Calculated properties

dangling bond of Si3≡C• type near the SiO2 interface with both polar faces of 4H-SiC (model 3), 0.8 Å into the 4H-SiC from interface 2, the C face, (000-1), of 4H-SiC against SiO2, total charge 0, reaction: C• + H2 → C-H + H | RPBE (remark: one path at one site in one model; the same calculation in HSE06 missed its lab check) | energy of the initial state relative to the neutral dangling bond alone and H2 in the gas: 0.52 eV | energy of the transition state relative to the neutral dangling bond alone and H2 in the gas: 0.69 eV | energy of the final state relative to the neutral dangling bond alone and H2 in the gas: 0.55 eV | reaction energy from separated reactants to separated products: 0.26 eV